| compound | case | theory | remark | result |
|---|---|---|---|---|
| amorphous Si3N4 with 4.3 NH2 and 4.3 NH per nm² | etch step (*N)2(*NH)Si(NH2) + HF(g) + HF(g) → (*N)(*NH)SiF(NH2) + *NH + HF(g) (HF breaking the Si-N back bond (to *N), with a second HF as the proton's relay), at the Si that starts bonded to N at 1.71, N at 1.71, N at 1.81 and N at 1.85 Å, whose 1.81 Å bond breaks, 1.16 nm² cell | transition-state theory on rev-vdW-DF2//r2SCAN+rVV10 | r2SCAN+rVV10 missed its lab check on barriers; a higher saddle may lie on the way; a proton is already shared or passed in the adsorbed state; its edge-sharing tetrahedra may be unusually reactive; one patch of a glass that a learned potential made; one site of one small amorphous model; the surface is metastable, as it has a lower form | log10(k/s⁻¹) for barrier crossing from the adsorbed state at 25 °C -16.5; log10(k/s⁻¹) for barrier crossing from the adsorbed state at 250 °C -4.0; log10(k/s⁻¹) for barrier crossing from the adsorbed state at 600 °C 2.6 |
| SiO2(101) surface in the α-cristobalite phase with a silanol number of 4.9 OH/nm² (single silanols) | etch step (*O)3SiF + HF(g) + H2O(g) → (*O)2SiF2 + *OH + H2O(g) (HF breaking the Si-O back bond, with H2O as the proton's relay; biaxially strained by -4%), cell area 1.50 nm² | transition-state theory on r2SCAN+rVV10 | this method missed its lab check on barriers; the products lie above the transition state | log10(k/s⁻¹) for barrier crossing from the adsorbed state at 25 °C -9.5; log10(k/s⁻¹) for barrier crossing from the adsorbed state at 250 °C -0.3; log10(k/s⁻¹) for barrier crossing from the adsorbed state at 600 °C 4.6 |
| otherwise clean GaAs(001)-β2(2×4) surface | reaction Al(CH3)2* → AlCH3* + CH3* (decomposition of an adsorbed fragment; the group's CH3 moves to a surface Ga atom that is two bonds from its site, and its Al atom bonds to a surface As atom that is bonded to its site) at a threefold atom at the trench's edge and the dimer atom that it bears (Ga-CH3 and As-Al(CH3)2), 2.55 nm² supercell | transition-state theory on HSE06-D3(BJ)//r2SCAN+rVV10 | r2SCAN+rVV10 missed its lab check on barriers; the surface rearranged as it relaxed | log10[k(400 °C)/s⁻¹] 3.8; log10[k(550 °C)/s⁻¹] 5.4; log10[k(700 °C)/s⁻¹] 6.4 |
| otherwise H-covered InN(0001) | reaction C2H5* → H* + C2H4(g) (β-hydride elimination; the group's β H atom goes to the In atom that bore the alkyl) at two neighbouring top atoms (In-C2H5 and In-H), H on three top atoms in four, 1.30 nm² cell | transition-state theory on r2SCAN+rVV10 | not checked against measurements; the products lie above the transition state | log10[k(400 °C)/s⁻¹] 4.7; log10[k(550 °C)/s⁻¹] 6.2; log10[k(700 °C)/s⁻¹] 7.3 |
| clean InP(110) surface | reaction Zn(C2H5)2(g) → ZnC2H5* + C2H5* (dissociative adsorption; ZnC2H5 goes to the P atom and C2H5 to the In atom) at two top atoms that face each other across a trough (bare In and bare P), cell area 1.47 nm² | transition-state theory on rev-vdW-DF2//r2SCAN+rVV10 | r2SCAN+rVV10 missed its lab check on barriers | log10(k/s⁻¹) from the adsorbed state at 400 °C 12.1 |
| hydroxylated monoclinic HfO2(-111), with 2.3 terminal OH and 2.3 bridging OH per nm² | reaction O-H* + O-SiH2(NEt2)* → (O)2SiH2* + HNEt2 (later ligand exchange; following O-H* + SiH2(NEt2)2 → O-SiH2(NEt2)* + HNEt2; the grafted Si is bonded to one O of the surface), 1.31 nm² cell | transition-state theory on r2SCAN+rVV10 | this method missed its lab check on barriers; other bonds change too; the products lie above the transition state | lg(k/s⁻¹) for passage through the transition state at 100 °C 4.5; lg(k/s⁻¹) for passage through the transition state at 200 °C 6.3; lg(k/s⁻¹) for passage through the transition state at 300 °C 7.5; lg(k/s⁻¹) for passage through the transition state at 400 °C 8.3 |
| fluorinated wurtzite ZnO (10-10) surface with an F coverage of 11.9 nm⁻² | ligand transfer F* + TaCl5 → Cl* + TaFCl4, which hands Cl to a top Zn atom (originally bonded to 4 F and 1 O), 1.34 nm² supercell | transition-state theory on rev-vdW-DF2//r2SCAN+rVV10 | r2SCAN+rVV10 missed its lab check on barriers; a higher saddle may lie on the way; a lower path may exist; the products lie above the transition state; the surface is metastable, as it has a lower form | log10(k/s⁻¹) from the adsorbed state at 150 °C 10.4; log10(k/s⁻¹) from the adsorbed state at 250 °C 10.9; log10(k/s⁻¹) from the adsorbed state at 350 °C 11.2 |
| Si0.5Ge0.5(100)-(2×1):H surface (one H per dimer atom) | reaction Si-H* + MgCp2 → Si-Mg(C5H5)* + CpH (ligand exchange on a hydrogen-ended surface), 1.22 nm² supercell | transition-state theory on rev-vdW-DF2//r2SCAN+rVV10 | not checked against measurements; one random arrangement of the alloy | log10(k/s⁻¹) from the adsorbed state at 100 °C -1.9; log10(k/s⁻¹) from the adsorbed state at 200 °C 1.2; log10(k/s⁻¹) from the adsorbed state at 300 °C 3.3; log10(k/s⁻¹) from the adsorbed state at 400 °C 4.7 |
| adsorbate-free Pt(111) | reaction OMe* → O* + CH3* (ligand's decomposition on a metal; following MeOH → OMe* + H), 1.07 nm² supercell | transition-state theory on RPBE//r2SCAN+rVV10 | not checked against measurements; its electronic state is in doubt | log10[k(100 °C)/s⁻¹] -4.7; log10[k(200 °C)/s⁻¹] -0.9; log10[k(300 °C)/s⁻¹] 1.5; log10[k(400 °C)/s⁻¹] 3.3 |
| clean InAs(001)-β2(2×4) | reaction GaCl3(g) → GaCl2* + Cl* (dissociative adsorption; GaCl2 goes to the As atom and Cl to the In atom) at a threefold atom at the trench's edge and the dimer atom that it bears (bare In and bare As), 2.96 nm² cell | transition-state theory on rev-vdW-DF2//r2SCAN+rVV10 | r2SCAN+rVV10 missed its lab check on barriers; a lower path may exist | log10(k/s⁻¹) from the adsorbed state at 400 °C 8.2; log10(k/s⁻¹) from the adsorbed state at 550 °C 9.0; log10(k/s⁻¹) from the adsorbed state at 700 °C 9.6 |
| adsorbate-free Ir(111) | reaction Et* → CH2=CH2* + H* (ligand's decomposition on a metal; following C2H6 → Et* + H), 1.02 nm² supercell | transition-state theory on RPBE//r2SCAN+rVV10 | - | log10[k(100 °C)/s⁻¹] 5.4; log10[k(200 °C)/s⁻¹] 6.9; log10[k(300 °C)/s⁻¹] 7.9; log10[k(400 °C)/s⁻¹] 8.7 |
| 2×1-reconstructed Ge(100) with each dimer atom terminated by one H | reaction Ge-H* + GaMe3 → Ge-GaMe2* + CH4 (ligand exchange on a hydrogen-ended surface), 1.28 nm² supercell | transition-state theory on rev-vdW-DF2//r2SCAN+rVV10 | not checked against measurements | log10(k/s⁻¹) from the adsorbed state at 300 °C 5.5; log10(k/s⁻¹) from the adsorbed state at 400 °C 6.5 |
| Si(100)-(2×1), with one H on each dimer atom | reaction Si-H* + Ta(OEt)5 → Si-Ta(OEt)4* + EtOH (ligand exchange on a hydrogen-ended surface), 1.18 nm² cell | transition-state theory on HSE06-D3(BJ)//r2SCAN+rVV10 with a ωB97M-V cluster correction | not checked against measurements; crowded by its periodic images | log10(k/s⁻¹) from the adsorbed state at 100 °C -3.1; log10(k/s⁻¹) from the adsorbed state at 200 °C 0.3; log10(k/s⁻¹) from the adsorbed state at 300 °C 2.5; log10(k/s⁻¹) from the adsorbed state at 400 °C 4.1 |
| hydroxylated anatase TiO2(001), with 4.7 terminal OH per nm² | reaction O-Ti(OiPr)3* → O-TiH(OiPr)2* + Me2C=O (β-hydride elimination; following O-H* + Ti(OiPr)4 → O-Ti(OiPr)3* + iPrOH; the grafted Ti is bonded to one O and one OH of the surface), 1.28 nm² cell | transition-state theory on ωB97M-V//r2SCAN+rVV10 | not checked against measurements; the products lie above the transition state; the saddle may be that of another motion | log10[k(100 °C)/s⁻¹] -13.3; log10[k(200 °C)/s⁻¹] -7.7; log10[k(300 °C)/s⁻¹] -4.1; log10[k(400 °C)/s⁻¹] -1.5 |
| hydroxylated hexagonal La2O3(0001), with 10.0 OH per nm² | reaction O-TaCl4* + H2O → O-TaCl3(OH)* + HCl (co-reactant's ligand exchange; following O-H* + TaCl5 → O-TaCl4* + HCl; the grafted Ta is bonded to two O of the surface; one surface proton has also moved), 1.20 nm² cell | transition-state theory on RPBE//r2SCAN+rVV10 | r2SCAN+rVV10 missed its lab check on barriers; a lower path may exist; the saddle may be that of another motion; this method's largest rise lies between other states | log10(k/s⁻¹) from the adsorbed state at 100 °C 8.4; log10(k/s⁻¹) from the adsorbed state at 200 °C 9.6; log10(k/s⁻¹) from the adsorbed state at 300 °C 10.3; log10(k/s⁻¹) from the adsorbed state at 400 °C 10.9 |
| adsorbate-free Ni(111) | reaction MoCl5 → MoCl4* + Cl* (dissociative adsorption), 0.83 nm² supercell | transition-state theory on rev-vdW-DF2//r2SCAN+rVV10 | r2SCAN+rVV10 missed its lab check on barriers | log10(k/s⁻¹) from the adsorbed state at 100 °C 10.9; log10(k/s⁻¹) from the adsorbed state at 200 °C 11.2; log10(k/s⁻¹) from the adsorbed state at 300 °C 11.5; log10(k/s⁻¹) from the adsorbed state at 400 °C 11.6 |
| hydroxylated (110) face of rutile SnO2 with 4.7 terminal OH and 4.7 bridging OH per nm² | reaction O-H* + Sn(hmds)2 → O-Sn(hmds)* + SiMe3(NHSiMe3) (first ligand exchange; hmds = bis(trimethylsilyl)amido), 1.29 nm² supercell | transition-state theory on rev-vdW-DF2//r2SCAN+rVV10 | r2SCAN+rVV10 missed its lab check on barriers; crowded by its periodic images; other bonds change too; sensitive to the slab's thickness | log10(k/s⁻¹) from the adsorbed state at 100 °C 10.2; log10(k/s⁻¹) from the adsorbed state at 200 °C 10.7; log10(k/s⁻¹) from the adsorbed state at 300 °C 11.0; log10(k/s⁻¹) from the adsorbed state at 400 °C 11.2 |
| hydroxylated alpha-Al2O3 (0001) surface with 15.3 bridging OH groups per square nanometre | reaction O-Co(C5H5)* + H2O → O-Co(OH)* + CpH (co-reactant's ligand exchange; following O-H* + CoCp2 → O-Co(C5H5)* + CpH; the grafted Co is bonded to one O and two OH of the surface), 1.37 nm² supercell | transition-state theory on rev-vdW-DF2//r2SCAN+rVV10 | r2SCAN+rVV10 missed its lab check on barriers; a higher saddle may lie on the way; the products lie above the transition state; the reference surface isn't in its lowest form; the reference surface relaxed to a lower form; the surface rearranged as it relaxed | log10(k/s⁻¹) from the adsorbed state at 300 °C 2.7; log10(k/s⁻¹) from the adsorbed state at 400 °C 4.2 |
| hydrogen-covered Si0.75Ge0.25 (001) surface with 2×1 periodicity, apart from the reaction site, with in-plane lattice constrained to silicon (ε = −1.0%) | reaction Cl* + H* → HCl(g) (recombinative desorption) at neighbouring atoms of two dimers in one row (Si-Cl and Ge-H), 2.36 nm² supercell | transition-state theory on rev-vdW-DF2//r2SCAN+rVV10 | r2SCAN+rVV10 missed its lab check on barriers; a lower path may exist; one random arrangement of the alloy; the saddle may be that of another motion | log10[k(400 °C)/s⁻¹] -3.9; log10[k(600 °C)/s⁻¹] 0.4; log10[k(800 °C)/s⁻¹] 3.1; log10[k(1000 °C)/s⁻¹] 4.9 |
| bixbyite In2O3(111) with a bridging hydroxyl coverage of 3.4 OH/nm² | reaction O-H* + O-InCl2* → (O)2InCl* + HCl (later ligand exchange; following O-H* + InCl3 → O-InCl2* + HCl; the grafted In is bonded to one O and one OH of the surface), 1.78 nm² supercell | transition-state theory on rev-vdW-DF2//r2SCAN+rVV10 | r2SCAN+rVV10 missed its lab check on barriers; the products lie above the transition state | log10[k(100 °C)/s⁻¹] -14.3; log10[k(200 °C)/s⁻¹] -8.4; log10[k(300 °C)/s⁻¹] -4.6; log10[k(400 °C)/s⁻¹] -1.9 |
| otherwise uncovered (10-10) surface of AlN | reaction H2O(g) + H* → OH* + H2(g) (exchange with a surface group; the molecule's H atom bonds to the surface group's H atom, and the rest of the molecule stays on the surface) at a surface Al atom, 1.23 nm² supercell | transition-state theory on HSE06-D3(BJ)//r2SCAN+rVV10 | not checked against measurements | log10(k/s⁻¹) from the adsorbed state at 1100 °C 11.3; log10(k/s⁻¹) from the adsorbed state at 1350 °C 11.6; log10(k/s⁻¹) from the adsorbed state at 1600 °C 11.9 |
| H-terminated GaN(000-1) apart from the reaction site | reaction C2H5* + H* → C2H6(g) (recombinative desorption) at two neighbouring top atoms (N-C2H5 and N-H), H-covered to 0.75 monolayer, 1.05 nm² periodic surface cell | transition-state theory on RPBE//r2SCAN+rVV10 | r2SCAN+rVV10 missed its lab check on barriers; a spin crossing wasn't calculated; its electronic state is in doubt | log10[k(700 °C)/s⁻¹] -1.5; log10[k(900 °C)/s⁻¹] 1.5; log10[k(1100 °C)/s⁻¹] 3.6 |
| sphalerite-type ZnS(110), clean surface | etch step *SH + *SH → *S + H2S(g) (H2S forming from SH and a neighbouring SH; once the site has reacted with 2 HBr), 1.22 nm² supercell | transition-state theory on r2SCAN+rVV10 | not checked against measurements; the initial surface may have a lower form | lg(k/s⁻¹) for passage over the barrier at 25 °C -6.6; lg(k/s⁻¹) for passage over the barrier at 250 °C 1.9; lg(k/s⁻¹) for passage over the barrier at 600 °C 6.5 |